HSE06 predicts that the Ni₅Ir(100) surface (C2/m, monoclinic) (15.0 Å thick layer) has a calculated band gap of 0.00 eV.
LDA gives Cu₃Pt₂Ag₃ (C2/m, monoclinic) a calculated band gap of 0.00 eV.
r2SCAN predicts that the SnSr₂S₃(001) surface (C2/c, monoclinic) (4.0 Å thick layer) has an IP of 3.89 eV.
PBEsol predicts that the BiSb₃Te₆(010) surface (P2₁/m, monoclinic) (8.5 Å thick layer) has a nearest-neighbor distance averaged over all atoms of 2.856 angstrom, a slab thickness between the outermost nuclei of 7.731 angstrom and a shortest interatomic contact of 2.800 angstrom.
r2SCAN predicts that the Ni₂MgH₃(110) surface (Cmce, orthorhombic) (8.0 Å thick layer) has a WF of 3.96 eV.
r²SCAN+rVV10 predicts that Ni₃CoFe₂ (Cmmm, orthorhombic) has a D(E) averaged from about 0.4 eV below to about 0.4 eV above E_F of 0.550 states/eV per atom, a spin polarisation near the Fermi level of -53.49 % and a largest local magnetic moment (spin contribution) of 3.041 Bohr magnetons.
r2SCAN gives SnZn₂Sc₂ (C2/m, monoclinic) a mean atomic volume of 19.2 A^3/atom.
HSE06 predicts that the (100) surface of Mn3Ga2Al (Cmmm) (5.7 Å film) has a calculated band gap of 0.00 eV.
PBEsol predicts that Al₂TiSr₂BaO₉ (P3̄m1, trigonal) has a ΔE_mix vs. P3̄m1 Sr₃TiAl₂O₉ and P3̄m1 Ba₃TiAl₂O₉ of 6.547 meV atom⁻¹.
HISS gives a (101)-oriented film of InAg₂ (film thickness ~8 Å, {610}-oriented with respect to the parent cubic axes, Au in place of the outermost In) a calculated band gap of 0.00 eV.
HSE06+D3 predicts that Bi2S2Te (C2/m) has an a-axis length of 7.166 angstrom, a b lattice parameter of 4.138 angstrom, a lattice parameter c of 10.13 angstrom, a theoretical density of 6.935 g/cc, a nearest-neighbor distance averaged over all atoms of 2.829 angstrom and an average bond length from S to its 3 closest atoms of 2.733 angstrom.
SevenNet-l3i5 (machine-learned potential) predicts that the Si(Ga) defect in GaKSb₄ (Pnma, orthorhombic) (1/8 substitution) has an energy of substitution of 0.64 eV.